Calculated properties

According to HSE06 on r2SCAN geometries, an O atom (bonded to 2 In and 1 Zn at 1.89 to 2.19 Å) in amorphous InGaZnO4 (defect-free, quenched sample 6) (remark: such values missed their lab check; a learned potential made the glass) has a ¹⁷O quadrupole coupling constant (C_Q) of 5.89 MHz.